Calculated properties

triclinic CuWO4
functional: r2SCAN+U
ρ_calc: 7.73 g cm⁻³
decomposition energy (negative if stable): -7 meV/atom
experimental value: density 7.79 g/cm³ (distorted wolframite, single crystal, X-ray density, X-ray diffraction)